Simulation summary

## SnMnIn2S4 in I-42m
LDA results
remark: doubtful: it includes the strain energy of another functional's geometry
formation energy per atom: -0.38 eV per atom

## LiIrNb in P-62m
r²SCAN results
volumetric mass density: 10.97 g/cc
avg. NN distance rNN: 2.621 angstrom
unit-cell parameter a: 7.351 angstrom
unit-cell edge length c: 2.833 angstrom
average nearest-neighbor distance at the 12-coordinate Li site: 2.764 angstrom